Computed values

At the DFT-PBE level, N6TiZr5 (space group Pmmm) shows a N(E) within ~0.4 eV of E_F of 0.360 states/eV per atom.
At the DFT-PBEsol level, HfNb2O8Ti (space group Cmm2) (under uniaxial strain of +1.5% in the [001] direction) shows a N(E) within ~0.4 eV of E_F of 0.471 states/eV per atom, a spin polarization near the Fermi level of 47.60 %, a largest atomic spin magnetic moment of 0.563 μ_B, a total energy per atom referenced to zero strain of 2.018 meV/atom and a σ_uniaxial (tensile > 0) of 4.218 GPa.
According to DFT-r2SCAN, GeSi9C2 (space group Cm) (+3% biaxial strain in the (010) plane, other dimensions held) has a N(E) within ~0.4 eV of E_F of 0.091 states/eV per atom, a total energy per atom referenced to zero strain of 25.73 meV/atom and a mean in-plane stress (negative in compression) of 7.841 GPa.
At the DFT (LDA) level, AlBSb2 (space group Amm2) shows a N(E) within ~0.4 eV of E_F of 0.366 states/eV per atom.